DFT results

Within r²SCAN, double perovskite Ba$_{2}$NiMoO$_{6}$ in Fm-3m is found to have a calculated band-gap energy of 2.30 eV.
Within HSE06, hydroxylborite (Mg$_{3}$(BO$_{3}$)(OH)$_{3}$) is found to have a calculated band-gap energy of 5.35 eV.